With HSE12, we obtain for Ir₂RuNb in P4/mmm a calculated VBM–CBM gap of 0.00 eV. With DFT (PBEsol), we obtain for Al₃Rh₄Mg in Cmmm a density of electronic states g(E) within roughly 0.4 eV on either side of the Fermi level of 0.195 states/eV per atom and a relative energy vs. P4/mmm ordering of -0.976 meV per atom. Calculations on InSr₂ in P-62m with PET-OMAD-S (machine-learned potential) yield a G_VRH of 11.23 GPa, a Hill-averaged Young's modulus of 28.69 GPa, an elastic stiffness coefficient c11 of 35.84 GPa, an elastic stiffness coefficient c12 of 15.52 GPa, an elastic stiffness coefficient c13 of 16.04 GPa and an elastic stiffness coefficient c33 of 27.78 GPa. With WC, we obtain for In3B3As4Sb2 in P3m1 a density of electronic states g(E) within roughly 0.4 eV on either side of the Fermi level of 0.165 states/eV per atom. Calculations on Al₄Ta₂Zr in I4/mmm with AM05 yield a density of electronic states g(E) within roughly 0.2 eV on either side of the Fermi level of 0.318 states/eV per atom. With vdW-DF2, we obtain for CaBi2NbO6 in R3 a density of electronic states g(E) within roughly 0.2 eV on either side of the Fermi level of 0.232 states/eV per atom. With DFT (PBEsol), we obtain for Co2Ag2Cu in I4mm a net spin moment of 0.64 Bohr magnetons per atom. Calculations on Cs2NaAsF6 in Fm-3m with DFT (PBEsol) (remark: doubtful) yield a VRH Poisson's ratio of 0.276, a shear sound speed (polycrystalline) of 2.098 km/s and a Debye temperature from elastic constants of 268.9 K.